DFT results

PBE run on orthorhombic Cd3SeTe2 [#21] finished: formation energy = -0.40 eV per atom
PBEsol run on monoclinic In3Al5P2As2Sb4 [#8] finished: volume = 27.0 Å³ per atom
PBE0@PBE run on monoclinic NbTaO5 [#11], uniaxial [010] strain of -1.2% finished: calculated smallest direct gap = 4.719 eV
LDA run on Zn2As2O7 [C2/m] finished: hole mass (harmonic mean over directions) = 1.613 m_e
PBE run on trigonal Al2Nb3Hf3C4 [#156] finished: volume = 14.3 Å³ per atom
PBEsol run on HfCo6Ge6 [P6/mmm], -2.4% biaxial strain in the (0001) plane finished: volume = 12.2 Å³ per atom
PBE+U run on rhombohedral Ni7LaGd [#166] finished: net magnetic moment = 0.66 μB per atom
PBEsol run on orthorhombic Cu2NiPt [#25] finished: density of states within about 0.2 eV of the Fermi level = 1.019 states/eV per atom, mean Fermi velocity = 2.683 10⁵ m/s, largest spin moment on one atom = 0.252 μB